PET-OMat-S (machine-learned potential) run on monoclinic MgZnIn2As2Se2 (#6) finished: enthalpy of mixing ΔH_mix from the R3m end members ZnInAsSe and MgInAsSe = 2.099 meV/atom
CAM-B3LYP run on rhombohedral Mg3ZnIn4As4Se4 (#160) (remark: doubtful: it includes the strain energy of another functional's geometry) finished: enthalpy of mixing ΔH_mix from the R3m end members ZnInAsSe and MgInAsSe = 1.824 meV/atom